DFT results

crystal  symmetry  case  theory  remark  result
CoSi2  Fm-3m, No. 225  unsupported (110) film with a thickness of 1.13 nm, made, 6 atomic planes, ordered array of 5 N adatoms per nm² on the upper surface, at 300 K, current flow in the [1-10] direction  RPBE on rescaled r2SCAN geometries  not checked against measurements  ballistic conductance per unit width 7.11 G₀/nm; G_ballistic/A 0.482 ×10¹⁵ S/m²; ballistic conductance per area normalized to the bulk value 0.616; fraction of bulk conductivity at the same constant scattering time 0.365; ballistic conductance relative to the clean film along the same crystal direction 0.762
AuAl2  Fm-3m  free-standing 1.06 nm thick (110) film, 5 atomic layers, 300 K, current along [001]  PBEsol + non-self-consistent spin-orbit coupling on rescaled r2SCAN geometries  not checked against measurements  width-normalised ballistic conductance for a chemical potential shift of -0.2 eV 8.07 G₀/nm; width-normalised ballistic conductance for a chemical potential shift of -0.1 eV 7.92 G₀/nm; width-normalised ballistic conductance for a chemical potential shift of +0.1 eV 6.07 G₀/nm; width-normalised ballistic conductance for a chemical potential shift of +0.2 eV 5.31 G₀/nm
W2N  I41/amd, No. 141  unsupported (101) film with a thickness of 0.75 nm, made, 12 atomic planes, top and bottom surfaces W-terminated, each truncated 0.94 Å outside the adjacent N/W plane, at 300 K with current in the [010] direction  PBEsol + non-self-consistent spin-orbit coupling on rescaled r2SCAN geometries  not checked against measurements; functionals differ widely on its moments  width-normalised ballistic conductance for a chemical potential shift of -0.2 eV 4.50 G₀/nm; width-normalised ballistic conductance for a chemical potential shift of -0.1 eV 4.46 G₀/nm; width-normalised ballistic conductance for a chemical potential shift of +0.1 eV 5.21 G₀/nm; width-normalised ballistic conductance for a chemical potential shift of +0.2 eV 3.02 G₀/nm
TiSi2  Fddd  free-standing 0.87 nm thick (111) film, with a the shortest axis and c the longest, 14 atomic layers, both faces Si-terminated and cut 0.28 Å above the next Si layer, with 4.4 O atoms/nm² adsorbed in an ordered layer on the top face, 300 K, current along [10-1]  PBEsol on rescaled r2SCAN geometries  not checked against measurements; partly reconstructed from the ideal cut  ballistic conductance per unit width 3.99 G₀/nm; G_ballistic/A 0.358 ×10¹⁵ S/m²; ballistic conductance per area normalized to the bulk value 0.611; fraction of bulk conductivity at the same constant scattering time 0.275
Os  P63/mmc, No. 194  unsupported (0001) film with a thickness of 0.65 nm, made, 3 atomic planes, ordered array of 7.7 F adatoms per nm² on the upper surface, at 300 K, current flow in the [1-100] direction  PBEsol on rescaled r2SCAN geometries  not checked against measurements  ballistic conductance per unit width 9.44 G₀/nm; G_ballistic/A 1.13 ×10¹⁵ S/m²; ballistic conductance per area normalized to the bulk value 0.997; fraction of bulk conductivity at the same constant scattering time 0.884; ballistic conductance relative to the clean film along the same crystal direction 0.768
NbAs  I41md, No. 109  unsupported (112) film with a thickness of 0.68 nm, made, 6 atomic layers thick, different top and bottom surfaces, ordered adsorption of N (3.2 atoms/nm²) on the Nb-terminated top only, conduction along [1-10] at 300 K  PBEsol + non-self-consistent spin-orbit coupling on rescaled r2SCAN geometries  not checked against measurements; functionals differ widely on its moments  ballistic conductance per unit width 1.77 G₀/nm; G_ballistic/A 0.203 ×10¹⁵ S/m²; ballistic conductance per area normalized to the bulk value 3.89; fraction of bulk conductivity at the same constant scattering time 1.10
Cu2Al3  P-3m1  free-standing 0.43 nm thick (10-10) film, 4 atomic layers, both faces Al-terminated, 300 K, current along [1-210]  DFT-r2SCAN  not checked against measurements  width-normalised ballistic conductance for a chemical potential shift of -0.2 eV 6.82 G₀/nm; width-normalised ballistic conductance for a chemical potential shift of -0.1 eV 6.85 G₀/nm; width-normalised ballistic conductance for a chemical potential shift of +0.1 eV 6.52 G₀/nm; width-normalised ballistic conductance for a chemical potential shift of +0.2 eV 5.56 G₀/nm
PtAl  P213, No. 198  unsupported (100) film with a thickness of 1.22 nm, made, thickness: 10 atomic layers, both terminations: Al/Pt, cut 0.92 Å above the next Al/Pt layer, top-face adsorbate: N (ordered, 4.2 atoms/nm²), T: 300 K, current: in-plane <100> axis of lower conductance  RPBE on rescaled r2SCAN geometries  not checked against measurements  width-normalised ballistic conductance for a chemical potential shift of -0.2 eV 3.73 G₀/nm; width-normalised ballistic conductance for a chemical potential shift of -0.1 eV 3.40 G₀/nm; width-normalised ballistic conductance for a chemical potential shift of +0.1 eV 3.34 G₀/nm; width-normalised ballistic conductance for a chemical potential shift of +0.2 eV 4.18 G₀/nm
PtAl2  Fm-3m, No. 225  unsupported (110) film with a thickness of 0.21 nm, made, 1-atomic-layer slab, [1-10] transport direction, 300 K  PBEsol on rescaled r2SCAN geometries  not checked against measurements  ballistic conductance per unit width 3.40 G₀/nm; G_ballistic/A 1.27 ×10¹⁵ S/m²; ballistic conductance per area normalized to the bulk value 1.42; fraction of bulk conductivity at the same constant scattering time 1.35
Ni2Al3  P-3m1, No. 164  unsupported (11-20) film with a thickness of 1 nm, made, 5-monolayer film, J ∥ [0001], 300 K  DFT-r2SCAN  not checked against measurements  ballistic conductance per unit width 7.03 G₀/nm; G_ballistic/A 0.544 ×10¹⁵ S/m²; ballistic conductance per area normalized to the bulk value 1.27; fraction of bulk conductivity at the same constant scattering time 1.03
OsSi  Pm-3m, No. 221  unsupported (110) film with a thickness of 3.95 nm, made, 19-monolayer film, J ∥ [001], 300 K  PBEsol + non-self-consistent spin-orbit coupling on rescaled r2SCAN geometries  not checked against measurements  width-normalised ballistic conductance for a chemical potential shift of -0.2 eV 23.9 G₀/nm; width-normalised ballistic conductance for a chemical potential shift of -0.1 eV 22.6 G₀/nm; width-normalised ballistic conductance for a chemical potential shift of +0.1 eV 20.4 G₀/nm; width-normalised ballistic conductance for a chemical potential shift of +0.2 eV 22.0 G₀/nm
Pt2Si  I4/mmm, No. 139  unsupported (001) film with a thickness of 0.4 nm, made, 3 atomic layers, Si-terminated on both sides, T = 300 K, transport along [110]  DFT-r2SCAN  not checked against measurements  ballistic conductance per unit width 1.53 G₀/nm; G_ballistic/A 0.298 ×10¹⁵ S/m²; ballistic conductance per area normalized to the bulk value 0.553; fraction of bulk conductivity at the same constant scattering time 0.480
MoSi2  I4/mmm, No. 139  unsupported (101) film with a thickness of 1.19 nm, made, 12-atomic-layer slab, both surfaces Si-terminated, unrelaxed spacing of 0.99 Å to the subsurface Mo layer, ordered O adlayer (7.4 atoms/nm²) on the top surface, T = 300 K, transport along [1-1-1]  RPBE on rescaled r2SCAN geometries  not checked against measurements  width-normalised ballistic conductance for a chemical potential shift of -0.2 eV 7.12 G₀/nm; width-normalised ballistic conductance for a chemical potential shift of -0.1 eV 6.29 G₀/nm; width-normalised ballistic conductance for a chemical potential shift of +0.1 eV 4.21 G₀/nm; width-normalised ballistic conductance for a chemical potential shift of +0.2 eV 3.68 G₀/nm
NbSi2  P6222  free-standing 1.13 nm thick (10-11) film, 29 atomic layers, both faces Si-terminated and cut 0.67 Å above the next Si layer, 300 K, current along [1-210]  DFT-r2SCAN  not checked against measurements; partly reconstructed from the ideal cut  ballistic conductance per unit width 2.21 G₀/nm; G_ballistic/A 0.151 ×10¹⁵ S/m²; ballistic conductance per area normalized to the bulk value 0.422; fraction of bulk conductivity at the same constant scattering time 0.209
CuAl2  I4/mcm, No. 140  unsupported (101) film with a thickness of 0.75 nm, made, 12-atomic-layer slab, both surfaces Al-terminated, unrelaxed spacing of 0.34 Å to the subsurface Cu layer, ordered O adlayer (4.3 atoms/nm²) on the top surface, T = 300 K, transport along [1-1-1]  DFT-r2SCAN  not checked against measurements  ballistic conductance per unit width 4.52 G₀/nm; G_ballistic/A 0.468 ×10¹⁵ S/m²; ballistic conductance per area normalized to the bulk value 0.489; fraction of bulk conductivity at the same constant scattering time 0.325; ballistic conductance relative to the clean film along the same crystal direction 0.725
PdSi  Pnma, No. 62  unsupported (100) film with a thickness of 0.56 nm, made, 8 atomic planes, Si termination top and bottom, bulk-truncated d12(Si–Pd) = 0.97 Å, 300 K, I ∥ [010]  RPBE on rescaled r2SCAN geometries  not checked against measurements  width-normalised ballistic conductance for a chemical potential shift of -0.2 eV 2.88 G₀/nm; width-normalised ballistic conductance for a chemical potential shift of -0.1 eV 2.86 G₀/nm; width-normalised ballistic conductance for a chemical potential shift of +0.1 eV 3.82 G₀/nm; width-normalised ballistic conductance for a chemical potential shift of +0.2 eV 4.52 G₀/nm